Computed values

CrSn₇O₁₆ [R3̄, No. 148]; r2SCANh (remark: the magnetic order is undecided); max. atomic moment: 1.81 μ_B; saturation magnetisation μ_0M_s: 0.09 T; energetic preference for ferromagnetism over the lowest-lying alternative ordering: 0.0 meV per magnetic atom
Ba₇ScTa₁₆O₄₈ [Cm, No. 8]; B3LYP (remark: the magnetic order is undecided); max. atomic moment: 0.16 μ_B; saturation magnetisation μ_0M_s: 0.01 T
Gd₄Si₂O₇Se₃ [I4₁/amd, No. 141]; r2SCAN (remark: the magnetic order is undecided); max. atomic moment: 6.91 μ_B; saturation magnetisation μ_0M_s: 0.00 T; energetic preference for ferromagnetism over the lowest-lying alternative ordering: -3 meV per magnetic atom
Ba₂Ir₃O₈ [R3̄m, No. 166]; r2SCAN (remark: the magnetic order is undecided); max. atomic moment: 0.25 μ_B; saturation magnetisation μ_0M_s: 0.00 T; unsigned degree of spin polarisation at EF: 0.00 %; energetic preference for ferromagnetism over the lowest-lying alternative ordering: -3 meV per magnetic atom
PdPt₈ [I4/mmm, No. 139]; r2SCAN (remark: the magnetic order is undecided); max. atomic moment: 0.37 μ_B; saturation magnetisation μ_0M_s: 0.25 T; unsigned degree of spin polarisation at EF: 27 %; energetic preference for ferromagnetism over the lowest-lying alternative ordering: 2 meV per magnetic atom
Bi₁₁CrF₃₆ [C2, No. 5]; PBEsol (remark: the magnetic order is undecided); max. atomic moment: 2.24 μ_B; saturation magnetisation μ_0M_s: 0.06 T; energetic preference for ferromagnetism over the lowest-lying alternative ordering: 0.0 meV per magnetic atom
V₂Sb [I4/mmm, No. 139]; r2SCAN; max. atomic moment: 1.80 μ_B; saturation magnetisation μ_0M_s: 0.00 T; unsigned degree of spin polarisation at EF: 0.00 %
Dy₃U₂Ru₄ [I4/mmm, No. 139]; r2SCAN (remark: 4f moments left out); max. atomic moment: 1.21 μ_B; saturation magnetisation μ_0M_s: 0.15 T; unsigned degree of spin polarisation at EF: 47 %; energetic preference for ferromagnetism over the lowest-lying alternative ordering: 5 meV per magnetic atom
GeV₃O₉ [P1̄, No. 2]; r2SCAN+U (remark: the magnetic order is undecided); max. atomic moment: 0.67 μ_B; saturation magnetisation μ_0M_s: 0.07 T; energetic preference for ferromagnetism over the lowest-lying alternative ordering: 0.0 meV per magnetic atom
MnZnBi [P21/m]; r2SCAN (remark: the magnetic order is undecided); max. atomic moment: 3.81 μ_B; saturation magnetisation μ_0M_s: 0.00 T; unsigned degree of spin polarisation at EF: 0.00 %; energetic preference for ferromagnetism over the lowest-lying alternative ordering: -3 meV per magnetic atom
AlTa2O6 [P42/mnm]; r2SCAN+rVV10; max. atomic moment: 0.18 μ_B; saturation magnetisation μ_0M_s: 0.00 T; energetic preference for ferromagnetism over the lowest-lying alternative ordering: -11 meV per magnetic atom
Sr4V4O11 [C2]; r2SCAN; max. atomic moment: 1.40 μ_B; saturation magnetisation μ_0M_s: 0.00 T; energetic preference for ferromagnetism over the lowest-lying alternative ordering: -26 meV per magnetic atom
MnFe₃O₅ [Cmcm, No. 63]; r2SCAN+U (remark: the magnetic order is undecided); max. atomic moment: 4.15 μ_B; saturation magnetisation μ_0M_s: 0.00 T; energetic preference for ferromagnetism over the lowest-lying alternative ordering: -111 meV per magnetic atom
NaCaFeReO₆ [P2₁, No. 4]; r2SCAN; max. atomic moment: 3.72 μ_B; saturation magnetisation μ_0M_s: 0.42 T; unsigned degree of spin polarisation at EF: 100 %; energetic preference for ferromagnetism over the lowest-lying alternative ordering: 11 meV per magnetic atom
MnFe₈ [I4/mmm, No. 139]; r2SCAN; max. atomic moment: 3.56 μ_B; saturation magnetisation μ_0M_s: 1.84 T; unsigned degree of spin polarisation at EF: 54 %; energetic preference for ferromagnetism over the lowest-lying alternative ordering: -14 meV per magnetic atom
MnZn15 [P-6m2]; r2SCAN; max. atomic moment: 3.57 μ_B; saturation magnetisation μ_0M_s: 0.18 T; unsigned degree of spin polarisation at EF: 23 %; energetic preference for ferromagnetism over the lowest-lying alternative ordering: 71 meV per magnetic atom